Computed values

Formula, Space group, Method, Direct absorption at 589 nm [per μm], Efficiency of an ideal solar cell 0.5 μm thick by direct absorption [%]
Mg2C, "Fm-3m, no. 225", r²SCAN shifted to the HSE06 gap, 0.00, 8.1